DFT results

Q: What does AM05 give for Rb4I3BrF4 (space group Amm2) (remark: doubtful: it includes the strain energy of another functional's geometry)?
A: The formation enthalpy is -1.79 eV per atom.

Q: What does HSE06 give for Ag$_{2}$Br$_{3}$INa$_{2}$ (space group P4/mmm)?
A: The formation enthalpy is -1.06 eV per atom.